DFT results

When Al3GaP2N2 (Cmc21) is calculated with DFT-r2SCAN (remark: doubtful: it includes the strain energy of another functional's geometry), the energy of mixing from Al3GaN4 and Al3GaP4 in the P63mc structure is 193.9 meV/atom.